Calculated properties

[DFT (r2SCAN)] (110) full-Heusler SnPd₂Y surface, thickness t = 4.7 Å (remark: doubtful): DOS near E_F (about ±0.2 eV) = 0.536 states/eV per atom
[r2SCAN+SOC] (110) IrFeTi₂ surface in Fm3̄m, thickness t = 6.4 Å (remark: doubtful): DOS near E_F (about ±0.2 eV) = 0.790 states/eV per atom, maximum local spin moment = 2.046 μB, largest single-atom μ_orb (magnitude) = 0.066 μB